formula & space group & functional & optical absorption per unit volume of a small spherical particle in water between 400 and 700 nm [μm²/μm³] & optical absorption per unit volume of a small spherical particle in water between 700 and 1350 nm [μm²/μm³] \\
\hline
AlB2-type ScB2 & P6/mmm & r²SCAN & 13 & 15 \\